Formula; Symmetry; Theory; Lattice constant a [Å]; Lattice constant c [Å]
GaInAsSb; P3m1; LDA; 4.261; 7.028